Computed values

formula & system & theory & remark & lower-bound log10 uptake selectivity (rate on H-terminated Ge over rate on SiO2) at 400 °C & lower-bound log10 uptake selectivity (rate on H-terminated Ge over rate on SiO2) at 500 °C & lower-bound log10 uptake selectivity (rate on H-terminated Ge over rate on SiO2) at 600 °C & upper limit at 400 °C of log10(uptake rate on H-terminated Ge / uptake rate on SiO2) & upper limit at 500 °C of log10(uptake rate on H-terminated Ge / uptake rate on SiO2) & upper limit at 600 °C of log10(uptake rate on H-terminated Ge / uptake rate on SiO2) \\
\hline
Ge(100)-(2×1), with one H on each dimer atom versus amorphous SiO2 with 4.1 OH per nm² & initial uptake of SiHCl3 with no inhibitor, precursor at 10 Pa & transition-state theory on r2SCAN+rVV10 (no better than guessing on published processes) & this method missed its lab check on sticking probabilities; first steps on ideal surfaces, not a film's selectivity; one patch of a glass that a learned potential made; the limits are for a further step that takes 1 s or no time; the slab has a lower form; this approach missed its lab check on selectivity; uptake on SiO2 may be too low & -7.3 & -6.1 & -5.1 & -5.3 & -4.3 & -3.6 \\